Simulation summary

Task: estimate the r²SCAN result for a (01-18) slab of HgZnTeS (R3m, rhombohedral).
Answer: surface energy γ 0.31 J/m^2

Q: What does r²SCAN give for a (20-1) slab of Tl2PbZrS4 (C2/c, monoclinic)?
A: The surface energy γ is 0.28 J/m^2.

Task: estimate the r²SCAN result for the (211) surface of Ba7SrTi8O24 (I4mm).
Answer: surface energy γ 1.09 J/m^2

Task: estimate the r²SCAN result for a (111) slab of Sc11Ru4 (Fm-3m, cubic).
Answer: surface energy γ 1.43 J/m^2

Q: What does r²SCAN give for a (100) slab of Zr3Al3C (Fd-3m, cubic)?
A: The surface energy γ is 1.96 J/m^2.

Q: What does r²SCAN give for the (101) surface of La2SnO5 (Pnma)?
A: The surface energy γ is 0.91 J/m^2.

Q: What does r²SCAN give for the (101) surface of CePtSi2 (Cmcm)?
A: The surface energy γ is 1.39 J/m^2.

Task: estimate the r²SCAN result for a (111) slab of ferroelectric orthorhombic HfO2.
Answer: surface energy γ 1.46 J/m^2

Q: What does r²SCAN give for a (012) slab of Ag2SO3 (P21/c, monoclinic)?
A: The surface energy γ is 0.40 J/m^2.

Q: What does r2SCAN+rVV10 give for a (310) slab of zircon LuVO4?
A: The surface energy γ is 1.03 J/m^2.

Task: estimate the r²SCAN result for a (10-12) slab of Zr2CAs (P63/mmc, hexagonal).
Answer: surface energy γ 1.81 J/m^2

Q: What does r²SCAN give for a (211) slab of Cs2SnBr6 (Fm-3m, cubic)?
A: The surface energy γ is 0.12 J/m^2.

Task: estimate the r²SCAN result for a (001) slab of Th5Ge4Se (Immm, orthorhombic).
Answer: surface energy γ 1.13 J/m^2

Q: What does GGA-PBEsol give for a (10-10) slab of V8Sn (R-3, rhombohedral)?
A: The surface energy γ is 2.43 J/m^2.

Q: What does r²SCAN give for a (11-26) slab of Ti3TaCo8 (R3m, rhombohedral)?
A: The surface energy γ is 2.58 J/m^2.

Q: What does r²SCAN give for a (111) slab of MgIrBr6 (C2, monoclinic)?
A: The surface energy γ is 0.14 J/m^2.